First-principles data

According to r²SCAN, MoRuCN (space group P-6m2) has a near-Fermi-level density of states (DOS, window half-width ≈ 0.2 eV) of 0.676 states/eV per atom.

According to PBE+D3(BJ), In4TeSe2S (space group P3m1) has a softest optical mode frequency at q = 0 (negative if unstable) of 16.71 cm⁻¹.

In the lab, unstrained GeO2 (amorphous) shows an optical gap of 5.63 eV. At the optB88-vdW level, alpha-cristobalite GeO2 (space group P41212) (+2% biaxial strain in the (001) plane) shows a calculated energy band gap of 3.0 eV.

According to GGA-PBEsol, CdNi3Ge4O8 (space group Pm) (remark: not the ground state) has a magnetic moment of 0.4 μB/atom.

At the PET-OMat-S (machine-learned potential) level, Ni3Pt3Fe2 (space group Pmm2) (+2.4% biaxial strain parallel to (001)) shows a V/N of 14 Å³ per atom.

Experimentally, unstrained PtS2 (P-3m1) has a band gap of 0.95 eV (layer-type structure). At the GW (G0W0@LDA) level, 1T-PtS2 (-3.6% biaxial strain parallel to (0001)) shows a calculated energy band gap of 1.3 eV.

At the MACE-MPA-0 (machine-learned potential) level, Sc2CdO4 (space group R3m) shows a softest optical mode frequency at q = 0 (negative if unstable) of 51.92 cm⁻¹.

According to PET-OMat-S+D3(BJ) (machine-learned potential), BiSb3S3Te3 (space group R3m) (remark: without LO-TO splitting) has an ω_max(Γ) of 224 cm⁻¹.

According to SevenNet-0 (machine-learned potential), Sn6PrLu (space group P4/mmm) has a K_0 of 55 GPa.

At the GGA-PBEsol level, AlCuCo (space group P3m1) shows an a of 2.624 Å, a cell parameter along the c axis of 6.000 Å, a calculated density of 6.936 g/cc and an average nearest-neighbor distance of 2.465 Å.

According to GGA-PBE, TaNb5N6 (space group P-6m2) (+1.2% biaxial strain in the (0001) plane) has a lattice strain Δd/d_0 of the (0001) planes of -0.605 %.

At the DFT-LDA level, ZnMnCl2Br2 (space group C2/m) (fixed MnNiCl2Br2 cell) shows a magnetic moment of 0.8 μB/atom.